[r2SCAN] orthorhombic Al₃Ni₅ in Cmmm, orthorhombic, Al_Ni defect, Ni(4e) site, setting with a < b: defect relaxation volume (192-site supercell) = 6.1 Å^3, nearest defect atom–Ni distance = 2.43 angstrom, net atomic charge of the Al defect atom from Bader analysis = 1.64 e
[r2SCAN] trigonal Al₃Ni₂ in P-3m1, trigonal, off-center C on the Al site, Al(2d) site: defect relaxation volume (180-site supercell) = -2.8 Å^3, nearest defect atom–Ni distance = 1.90 angstrom, distance of the C defect atom from the centre of its site = 0.93 angstrom, net atomic charge of the C defect atom from Bader analysis = -1.10 e
[r2SCAN] Al3Li in Pm-3m, Al-site Cl: defect relaxation volume (216-site supercell) = 12.5 Å^3, nearest defect atom–Li distance = 2.41 angstrom, distance of the Cl defect atom from the centre of its site = 0.62 angstrom, net atomic charge of the Cl defect atom from Bader analysis = -1.04 e
[HSE06] 3C-SiC in F-43m, O on C's site next to a vacancy of C, in its lowest form at each charge (remark: not checked against measurements): defect relaxation volume in charge state +2 at EF = E_VBM = -2.0 Å^3, relaxation volume in charge state +2 with the Fermi level at the conduction band minimum = -2.8 Å^3, (dE_f/dε_∥)_min over orientations, (001) biaxial strain, tension positive, q = +2, EF = E_VBM = 16 meV/%, maximum dE_f/dε over defect orientations for biaxial tensile strain in the (001) plane, q = +2, EF at the VBM = 82 meV/%, lowest slope of formation energy vs. tensile strain among defect orientations, uniaxial stress along [110], charge +2, Fermi level at the valence band maximum = -130 meV/%, formation energy change per unit tensile strain under [110] uniaxial stress, highest value over orientations, q = +2, EF at the valence band maximum = 147 meV/%
[HSE06] diamond cubic Si in Fd-3m, N on Si's site next to a vacancy of Si, in the lowest form on its migration path (remark: the same calculation in r2SCAN missed its lab check): defect relaxation volume in charge state -1 at EF = E_VBM = -32.5 Å^3, relaxation volume in charge state -1 with the Fermi level at the conduction band minimum = -29.7 Å^3
[r2SCAN] cubic ScAl₃ in Pm-3m, cubic, He hopping between interstitial positions, highest saddle point along the three-dimensional migration path, He adjacent to 1 Sc and 2 Al (remark: rough, from a coarse k-mesh): trace of the relaxation volume tensor = 13.0 Å^3
[r2SCAN] cubic AlRu in Pm-3m, cubic, Rh_Al defect: defect relaxation volume (216-site supercell) = 2.0 Å^3, nearest defect atom–Ru distance = 2.61 angstrom, net atomic charge of the Rh defect atom from Bader analysis = -0.27 e
[HSE06] ferroelectric orthorhombic HfO₂, V_O–V_O pair, lowest formation energy configuration for each q (remark: the pair may not be bound; an unsure charge correction; not checked against measurements): defect relaxation volume in charge state +4 at EF = E_VBM = 0.3 Å^3, relaxation volume in charge state +4 with the Fermi level at the conduction band minimum = 5.9 Å^3
[DD-r2SCAN] beta-Ga₂O₃, C_O–F_O pair, lowest formation energy configuration for each q (remark: not checked against measurements): defect relaxation volume in charge state +1 at EF = E_VBM = 7.3 Å^3, relaxation volume in charge state +1 with the Fermi level at the conduction band minimum = 14.5 Å^3, gradient of formation energy against tensile biaxial strain, (001) plane, charge +1, p-type limit (EF at VBM) = -282 meV/%, formation energy change per unit tensile strain under [100] uniaxial stress, q = +1, EF at the valence band maximum = -97 meV/%
[r2SCAN] monoclinic ZrO2 in P21/c, Li on Zr's site, in its lowest form at each charge (remark: not checked against measurements): defect relaxation volume in charge state -1 at EF = E_VBM = 3.2 Å^3, relaxation volume in charge state -1 with the Fermi level at the conduction band minimum = 3.1 Å^3, gradient of formation energy against tensile biaxial strain, (001) plane, charge -1, p-type limit (EF at VBM) = -4 meV/%, formation energy change per unit tensile strain under [100] uniaxial stress, q = -1, EF at the valence band maximum = -98 meV/%
[DD-r2SCAN] 2H-AlN, B_Al–Nᵢ pair, lowest formation energy configuration for each q (remark: the spin is unsure; not checked against measurements): defect relaxation volume in charge state +1 at EF = E_VBM = 1.3 Å^3, relaxation volume in charge state +1 with the Fermi level at the conduction band minimum = 8.3 Å^3, gradient of formation energy against tensile biaxial strain, (001) plane, charge +1, p-type limit (EF at VBM) = 16 meV/%, lowest slope of formation energy vs. tensile strain among defect orientations, uniaxial stress along [100], charge +1, Fermi level at the valence band maximum = -40 meV/%, formation energy change per unit tensile strain under [100] uniaxial stress, highest value over orientations, q = +1, EF at the valence band maximum = 97 meV/%
[PBEsol] cubic Ni in Fm-3m, cubic, Ga_Ni defect (remark: the same calculation in RPBE missed its lab check): trace of the relaxation volume tensor = 2.2 Å^3, dE_f/dε for biaxial strain in the (111) plane, tension positive = -45 meV/%, dE_f/dε (uniaxial stress ∥ [100], tensile ε > 0) = -9 meV/%
[HSE06] β-Si₃N₄ in P6₃/m, hexagonal, B_Si–Oᵢ pair, lowest formation energy configuration for each q (remark: not checked against measurements): defect relaxation volume in charge state -1 at EF = E_VBM = -4.9 Å^3, relaxation volume in charge state -1 with the Fermi level at the conduction band minimum = -7.2 Å^3, gradient of formation energy against tensile biaxial strain, (001) plane, charge -1, p-type limit (EF at VBM) = 152 meV/%, lowest slope of formation energy vs. tensile strain among defect orientations, uniaxial stress along [100], charge -1, Fermi level at the valence band maximum = -8 meV/%, formation energy change per unit tensile strain under [100] uniaxial stress, highest value over orientations, q = -1, EF at the valence band maximum = 86 meV/%
[DD-r2SCAN] α-Al₂O₃, P_O defect, lowest formation energy configuration for each q (remark: not checked against measurements): relaxation volume in charge state 0 = 16.3 Å^3
[HSEsol] monoclinic ZnGaInO₄ in P2/m, monoclinic, F_O–Li_Zn pair, ordered cation sublattice, most stable configuration taken separately for each charge state (remark: not checked against measurements): relaxation volume in charge state 0 = -1.6 Å^3, dE_f/dε for biaxial strain in the (001) plane, tension positive, q = 0 = -34 meV/%, formation energy change per unit tensile strain under [100] uniaxial stress, defect charge 0 = -13 meV/%
[r2SCAN] orthorhombic ZrSi in Cmcm, orthorhombic, Zr_Si defect: defect relaxation volume (192-site supercell) = 14.9 Å^3, nearest defect atom–Si distance = 2.63 angstrom, distance of the Zr defect atom from the centre of its site = 0.24 angstrom, net atomic charge of the Zr defect atom from Bader analysis = 0.17 e
[r2SCAN] cubic RuSi in Pm-3m, cubic, F_Si defect: defect relaxation volume (216-site supercell) = -3.2 Å^3, nearest defect atom–Ru distance = 2.62 angstrom, net atomic charge of the F defect atom from Bader analysis = -0.77 e
[r2SCAN] Al5W in P6322, W on Al's site, the 2d Al site: defect relaxation volume (216-site supercell) = 1.7 Å^3, nearest defect atom–Al distance = 2.72 angstrom
[DD-r2SCAN] monoclinic ZrHfO₄ in Pc, monoclinic, V_Zr–Hᵢ pair, ordered alloy, lowest-energy configuration for each charge state (remark: not checked against measurements): defect relaxation volume in charge state -3 at EF = E_VBM = 6.7 Å^3, relaxation volume in charge state -3 with the Fermi level at the conduction band minimum = 0.3 Å^3, gradient of formation energy against tensile biaxial strain, (001) plane, charge -3, p-type limit (EF at VBM) = -59 meV/%, formation energy change per unit tensile strain under [100] uniaxial stress, q = -3, EF at the valence band maximum = 32 meV/%
[r2SCAN] zinc-blende BN, V_N–Hᵢ pair, lowest formation energy configuration for each q (remark: not checked against measurements): defect relaxation volume in charge state +1 at EF = E_VBM = 2.3 Å^3, relaxation volume in charge state +1 with the Fermi level at the conduction band minimum = 2.8 Å^3, gradient of formation energy against tensile biaxial strain, (001) plane, charge +1, p-type limit (EF at VBM) = -88 meV/%, lowest slope of formation energy vs. tensile strain among defect orientations, uniaxial stress along [110], charge +1, Fermi level at the valence band maximum = -81 meV/%, formation energy change per unit tensile strain under [110] uniaxial stress, highest value over orientations, q = +1, EF at the valence band maximum = -7 meV/%
[r2SCAN] alpha-Ti in P6₃/mmc, hexagonal, Oᵢ defect, at the energy minimum of the migration path (remark: the same calculation in PBEsol missed its lab check): trace of the relaxation volume tensor = 3.5 Å^3
[r2SCAN] MgO in Fm-3m, vacancy of O next to a vacancy of O, in its lowest form at each charge (remark: not checked against measurements): relaxation volume in charge state 0 = 4.1 Å^3, biaxial strain coefficient of the defect formation energy ((001) plane, tensile positive), lowest value over all orientations, charge state 0 = -61 meV/%, upper bound over defect orientations of the formation energy change per unit tensile biaxial strain in the (001) plane, defect charge 0 = -56 meV/%, lowest slope of formation energy vs. tensile strain among defect orientations, uniaxial stress along [110], charge 0 = -29 meV/%, rate of change of the formation energy with uniaxial-stress tensile strain along [110], q = 0, highest value over orientations = -27 meV/%
[HSE06] cubic Sc₂O₃ in Ia-3, cubic, N_O defect, lowest formation energy configuration for each q (remark: not checked against measurements): relaxation volume in charge state 0 = 2.4 Å^3
[PBEsol] diamond (C), Znᵢ defect, at the energy minimum of the migration path (remark: the same calculation in r2SCAN missed its lab check): defect relaxation volume in charge state +2 at EF = E_VBM = 16.0 Å^3, relaxation volume in charge state +2 with the Fermi level at the conduction band minimum = 17.6 Å^3